spinel ZnGa2O4, (001) in-plane biaxial strain of +1.5%, no out-of-plane cell relaxation | DFT (LDA) | computed band gap: 2.3 eV
PtN2O2 [R-3m], +2.4% uniaxial strain along [1-100] | HSE06+D3(BJ) | computed band gap: 3.0 eV
Ba3Sr5Mg [Imm2], +0.75% biaxial strain in the (010) plane | DFT-PBEsol | computed band gap: 0.0 eV
Ba6Re2N6O [R-3], -1.6% biaxial strain in the (0001) plane | DFT-HSE06 | computed band gap: 0.0 eV
HfPdPtAl [F-43m] | DFT-r2SCAN | computed band gap: 0.0 eV
IrPd3Ge2Si2 [P4mm, No. 99] | DFT-PBEsol | computed band gap: 0.0 eV
Sc8AsP3Te4 [R-3m, No. 166] | HISS | computed band gap: 0.0 eV
Bi2Ge3O9 [P63/m, No. 176] | DFT-PBEsol | computed band gap: 2.9 eV
ZrTi2GeO8 [Cm, No. 8], at p = 5 GPa | HSEsol | computed band gap: 4.0 eV
CoNiGa2 [P4mm] | DFT-HSE06 | computed band gap: 0.0 eV
VNi5 [F-43m] | DFT-HSE06 | computed band gap: 0.0 eV
Ba2FePbO6 [Fm-3m, No. 225], at p = 6 GPa | DFT-HSE06 (remark: not the ground state) | computed band gap: 0.0 eV